First-principles data

formula  space group  system  functional  ionisation energy [eV]
Cd5SSe2Te2  Cm  (010) facet, film thickness 4.4 Å  PBEsol+D3  5.71
SrCuAs  P63/mmc  (11-20) facet, film thickness 8.4 Å  r²SCAN  3.46
CdHg4Se2Te3  I-4m2  (100) facet, film thickness 6.8 Å  GGA-PBEsol  4.99
VGeO4  I41md  (110) surface, 4.4 Å film  mBEEF  6.08
InSiTe3  P-31m  sheet, 3 layers  PBEsol+D3  5.13
Mn2CuAs2O8  P-1  (001) facet, film thickness 12.3 Å  HSE06  7.01
GaAl4P4As  Imm2  (100) facet, film thickness 7.8 Å  mTASK  5.96
MgPb2SSe2  Imm2  (010) facet, film thickness 8.8 Å  rSCAN  4.46
FrTlCl3  Fm-3m  (110) facet, film thickness 7.8 Å  r²SCAN  6.75
MgCN2  Pnma  (010) facet, film thickness 4.9 Å  r²SCAN  5.33
Li2Ba2SbBi  P-6m2  (11-20) facet, film thickness 4.9 Å  HSE06  3.00
AgZn2GaS4  I-42m  (100) facet, film thickness 5.5 Å  HSE06  6.69
HfZr2SiC4  P3m1  (11-20) facet, film thickness 8.6 Å  GGA-PBEsol  3.35
BaSnNb2O8  C2/m  (110) facet, film thickness 10.0 Å  v2-sregTM  6.65
In4AlP4Sb  I-4m2  (100) facet, film thickness 4.2 Å  MS0  4.62
anti-B-sesquioxide-type Mg3N2  -  (001) facet, film thickness 10.6 Å  HISS  4.40